Simulation summary

Crystal  Symmetry  Method  Result
KNaLiNiO2  I-4m2  PBEsol  mass per unit volume 3.033 g/cm3; nearest-neighbor distance averaged over all atoms 2.093 Å; average distance between Na and its 4 nearest neighbours 2.254 Å; average distance between Li and its 4 nearest neighbours 2.254 Å
Ag1 In1 S4 Sb1  Imma, no. 74  HSE06  volume 23.2 Å^3/atom